compound & case & theory & remark & most stable charge state over the full Si bandgap [e] \\
\hline
regular Si-Si bond with added H and NH2 near the interface of SiO2 on Si(001) (model 2) & 1.9 Å into the Si from interface 1 & HISS & one site in one model; shallow levels aren't counted; a lower structure may be missing & 0.00 \\